With r²SCAN+U and HSE06, we obtain for Cr2MnCoO6 (R3, #146) an elastic constant C11 of 371 GPa, an elastic constant C12 of 156 GPa, an elastic constant C13 of 148 GPa, an elastic constant C33 of 331 GPa, an elastic constant C44 of 117 GPa and an elastic constant C14 of -2.8 GPa.